Calculated properties

Crystal & Case & Theory & Remark & QTAIM charge of the attacked Al center [e] & Bader charge on the leaving O atom [e] \\
\hline
amorphous phase of Al$_{2}$O$_{3}$ & reaction Al-O + CH3OH → Al-OCH3 + H-O of one molecule with one Al-O bond, at one 1.81 Å bond picked as typical, with the attacked Al bonded to 4 O, and the leaving O to 4 Al at angles of 105°, 106° and 109° to the bond, before the molecule comes & r²SCAN+rVV10 & a learned potential made the glass & 2.48 & -1.70 \\